Simulation summary

formula & symmetry & functional & result \\
\hline
Sc₂MgSn₃ & C2/c, monoclinic & r2SCAN & elastic tensor component C44 18.1 GPa; elastic tensor component C55 49.3 GPa; elastic tensor component C66 25.6 GPa; elastic tensor component C15 9.5 GPa; elastic tensor component C25 0.8 GPa; elastic tensor component C35 7.2 GPa \\
CoSb₂O₆ & P4₂/mnm, tetragonal & r2SCAN+U & elastic tensor component C11 255 GPa; elastic tensor component C12 166 GPa; elastic tensor component C13 139 GPa; elastic tensor component C33 420 GPa; elastic tensor component C44 95.8 GPa; elastic tensor component C66 194 GPa \\
MnCr₂HfS₆ & R3, rhombohedral & r2SCAN & elastic tensor component C11 144 GPa; elastic tensor component C12 54.9 GPa; elastic tensor component C13 62.7 GPa; elastic tensor component C33 142 GPa; elastic tensor component C44 54.6 GPa; elastic tensor component C14 -10.4 GPa \\
Ru₆ZnAl₅ & Immm, orthorhombic & r2SCAN & elastic tensor component C11 387 GPa; elastic tensor component C12 165 GPa; elastic tensor component C13 105 GPa; elastic tensor component C22 329 GPa; elastic tensor component C23 164 GPa; elastic tensor component C33 387 GPa \\
ScZnAl & P6̄m2, hexagonal & r2SCAN & elastic tensor component C11 199 GPa; elastic tensor component C12 42.9 GPa; elastic tensor component C13 49.2 GPa; elastic tensor component C33 129 GPa; elastic tensor component C44 76.7 GPa \\
Sr₅In₂As₆ & Pbam, orthorhombic & r2SCAN+rVV10 & elastic tensor component C44 30.6 GPa; elastic tensor component C55 28.9 GPa; elastic tensor component C66 33.7 GPa \\
CaAu₂Sb & Pmmm, orthorhombic & r2SCAN & elastic tensor component C44 39.6 GPa; elastic tensor component C55 18.9 GPa; elastic tensor component C66 18.7 GPa \\
KNd(SO₄)₂ & P1̄, triclinic & r2SCAN & elastic tensor component C24 -8.6 GPa; elastic tensor component C25 -2.0 GPa; elastic tensor component C26 6.9 GPa; elastic tensor component C34 -10.3 GPa; elastic tensor component C35 5.4 GPa; elastic tensor component C36 0.5 GPa \\
FePdAs & P21/m & r2SCAN & elastic tensor component C11 159 GPa; elastic tensor component C12 115 GPa; elastic tensor component C13 102 GPa; elastic tensor component C22 161 GPa; elastic tensor component C23 99.5 GPa; elastic tensor component C33 203 GPa \\
KVOF₃ & C2/m, monoclinic & r2SCAN+U & elastic tensor component C11 48.5 GPa; elastic tensor component C12 13.7 GPa; elastic tensor component C13 23.5 GPa; elastic tensor component C22 115 GPa; elastic tensor component C23 21.1 GPa; elastic tensor component C33 57.1 GPa \\
LaMg₁₂ & I4/mmm, tetragonal & r2SCAN & elastic tensor component C11 93.2 GPa; elastic tensor component C12 7.7 GPa; elastic tensor component C13 22.3 GPa; elastic tensor component C33 70.1 GPa; elastic tensor component C44 31.9 GPa; elastic tensor component C66 25.6 GPa \\
SrLa2Pd4Ge4 & Immm & r2SCAN & elastic tensor component C11 112 GPa; elastic tensor component C12 55.2 GPa; elastic tensor component C13 70.8 GPa; elastic tensor component C22 153 GPa; elastic tensor component C23 87.8 GPa; elastic tensor component C33 161 GPa \\
C₉H₃F₅O₂ & P1̄, triclinic & r2SCAN+rVV10 & elastic tensor component C24 -7.3 GPa; elastic tensor component C25 4.2 GPa; elastic tensor component C26 5.0 GPa; elastic tensor component C34 -2.1 GPa; elastic tensor component C35 2.1 GPa; elastic tensor component C36 -5.1 GPa \\
CaAgIn & Imm2 & r2SCAN & elastic tensor component C11 98.3 GPa; elastic tensor component C12 24.2 GPa; elastic tensor component C13 49.9 GPa; elastic tensor component C22 77.2 GPa; elastic tensor component C23 33.8 GPa; elastic tensor component C33 81.0 GPa \\
Ca₂MgRh₂Sn₃ & Cm, monoclinic & r2SCAN & elastic tensor component C44 58.5 GPa; elastic tensor component C55 35.6 GPa; elastic tensor component C66 30.3 GPa; elastic tensor component C15 1.8 GPa; elastic tensor component C25 2.3 GPa; elastic tensor component C35 0.8 GPa \\
MgRh6SiP3 & P-6m2 & r2SCAN & elastic tensor component C11 355 GPa; elastic tensor component C12 150 GPa; elastic tensor component C13 182 GPa; elastic tensor component C33 267 GPa; elastic tensor component C44 56.6 GPa \\